First-principles data

platinum in Fm-3m, no. 225, close-packed B-type step (triangular microfacet) on the (111) surface, unreconstructed monolayer-high step modeled by a (221) vicinal slab with 8.0 Å terraces, at the Pt site having 11 neighbors within a radius of 3.32 Å by GGA-PBEsol => displacement Δz from the ideal bulk site along the outward normal of the vicinal surface 0.15 Å, mean bond strain with respect to the bulk crystal 0.5 %, centre of gravity of the occupied d states referenced to the Fermi energy -3.12 eV
aluminum in Fm-3m, no. 225, A-step kink (close-packed edge, square microfacet) on (111) terraces, high-index (15 13 23) surface, non-reconstructed, kink separation 12.8 Å, terraces 9.3 Å across, 8-coordinate Al site (bond cutoff 3.41 Å) by GGA-PBEsol => displacement Δz from the ideal bulk site along the outward normal of the vicinal surface -0.01 Å, mean bond strain with respect to the bulk crystal -0.2 %